{"formula": "Dy3NiGaSe7", "sg": "P63, No. 173", "xc": "r²SCAN", "remark": "4f levels left out; 4f moments left out", "bandgap pressure coefficient αP [meV/GPa]": -27.2, "calculated band gap volume deformation potential [eV]": 1.57, "calculated direct band gap deformation potential ∂Eg,dir/∂ln V [eV]": 1.13, "d ln M/d ln V": 0.15, "hydrostatic bulk modulus [GPa]": 57.7}